With rev-vdW-DF2, we obtain for Cp/Rh(100) a shortest bond from adsorbate C to surface Rh of 2.14 Å and a longest C-C bond length within the adsorbate of 1.48 Å.